DFT results

At the PBEsol level, the hafnium vanadium nitride Hf2VN3 (Immm) (antiferromagnetic order between adjacent (110) planes) shows a magnetic moment of 0.0 μB/atom. At the PBEsol level, AgH2NaO2 (P2_12_12) (+1% strain applied along the [100] axis) shows a volume of 11 Å³/atom.